Simulation summary

When C6H6N2O2Te [P-1] is calculated with SG4, the calculated smallest direct gap is 2.202 eV.
We ran DFT-HSE06 on MgCu2SnTe4 [I-42m] and found that its calculated smallest direct gap is 0.986 eV and its hole mass (harmonic mean over directions) is 0.227 m_e.
We ran r2SCAN0 on Ga1 H5 Na2 [P4/mmm] (lattice parameters set to Na2AlH5 values) and found that its calculated smallest direct gap is 2.711 eV.
When Nb1 O6 Rb2 Ta1 [Imm2] (shear strain of +3.38% between the [010] and [100] directions) is calculated with DFT-HSE06, the calculated smallest direct gap is 3.841 eV, the energy relative to the unstrained cell is 5.116 meV/atom and the shear stress is 3.588 GPa.
We ran B3PW91 on Ca1 Cl6 Na1 Sb1 [P312] and found that its calculated smallest direct gap is 4.655 eV.
When SnAs4Se7 [P-3m1] (on the lattice of SnSb4Se7) is calculated with DFT-HSE06 (remark: doubtful), the calculated smallest direct gap is 0.709 eV.
When C5H6N2O5 [P-1] (external pressure of 6 GPa) is calculated with GW (G0W0@r2SCAN), the calculated smallest direct gap is 4.732 eV.
We ran LAK on Ba1 K1 Sb1 [F-43m] and found that its calculated smallest direct gap is 1.688 eV.
When Ge2 O8 Si1 Sn1 [Cmmm] (+1.6% [010] uniaxial strain) is calculated with HSE06@PBE, the calculated smallest direct gap is 3.692 eV.
When C22H24S2 [P-1] is calculated with mBEEF, the calculated smallest direct gap is 2.987 eV.
When Ge3 Pb1 S1 Se3 [Cm] (uniaxial [010] strain of -2.25%, laterally clamped) is calculated with DFT-HSE06, the calculated smallest direct gap is 0.802 eV, the energy relative to the unstrained cell is 3.732 meV/atom and the uniaxial stress, positive in tension is -2.202 GPa.
We ran LMBJ on As2 O9 S2 [P2_1/c] (external pressure of 1.5 GPa) and found that its calculated smallest direct gap is 5.986 eV.